DFT results

1. InGaZnO4 (P2/m), Ga on Zn's site next to interstitial O, Ga and Zn ordered in rows, charge -1, on the O site with 2 Ga at 1.89 to 1.90 Å and 2 Zn at 1.99 to 2.34 Å, atom: Ga with 6 O at 1.82 to 2.30 Å, part of the defect: HSE06 ΔSCF on r²SCAN geometries (remark: such values missed their lab check, which had only other elements) Ga 2p core-electron binding energy shift (ΔCEBE) relative to the pristine lattice -1.16 eV